Computed values

Mo_i in amorphous Cu<sub>50</sub>Ta<sub>50</sub>, largest-void insertion with ionic relaxation, mean of the per-site values by PBEsol on r2SCAN geometries (remark: the same calculation in r2SCAN missed its lab check; a learned potential made the glass; single hops understate the barrier to diffusion) => barrier of the easiest single hop 0.92 eV
Y_i in amorphous WN, largest-void insertion with ionic relaxation, mean of the per-site values by PBEsol on r2SCAN geometries (remark: the same calculation in r2SCAN missed its lab check; a learned potential made the glass; other atoms move most in some hops; some hops don't start from their lowest state; the glass settled further at some sites; single hops understate the barrier to diffusion) => barrier of the easiest single hop 1.96 eV, solution energy at the easiest hop's saddle (against bulk Y) -1.16 eV